Simulation summary

Crystal & Space group & System & Theory & V/N [Å3/atom] \\
\hline
Al3PAs2 & P3m1 & - & PET-OMAD-S+D3(BJ) (machine-learned potential) & 21.5 \\
ScGa2AlO6 & Cm & +3% biaxial strain in the (001) plane & MACE-MPA-0 (machine-learned potential) & 11.6 \\